First-principles data

| Formula | Space group | System | Theory | Remark | Result |
|---|---|---|---|---|---|
| a-InGaZnO4 at a low density of 5.24 g/cm³ | - | Ga atom (bonded to 4 O; 3.40 Å from the defect) at an O vacancy holding one H (charge -1; as H on metal; the missing O was bonded to 1 In, 1 Ga and 1 Zn; nearest metals Ga at 1.7 Å, Zn at 1.9 Å, Zn at 2.9 Å, In at 3.2 Å and In at 3.6 Å) | r2SCAN meta-GGA | not checked against measurements; a learned potential made the glass; it may ionize in a larger cell; metals trap two of the electrons, and in HSE06 such forms are almost never as stable as charge +1; without the cell's charged background, about 0.2 eV higher per unit of positive charge; with the core hole its sign may differ | initial-state Ga 1s binding-energy shift (relative to its element's mean in the defect-free film) 0.08 eV; initial-state Ga 1s binding-energy shift (relative to the same atom without the defect) -0.04 eV |
| (40-41)-oriented Ru surface | P63/mmc | non-reconstructed, misoriented from (10-10), terraces capped by a narrowly spaced plane pair, second most energetically favorable edge termination at the PBEsol level, its lowest-coordination site being Ru with 6 nearest neighbors | LDA on rescaled PBEsol geometries | not checked against measurements | surface energy 3.82 J/m² |